SrY2Se4 (Pnma): theory against experiment

Density: lab: 5 g/cm³ (CaFe2O4 type, X-ray density) | calculated: r2SCAN+rVV10 5.01 g/cm³; HSE06 hybrid DFT 4.96 g/cm³; r2SCAN meta-GGA 4.94 g/cm³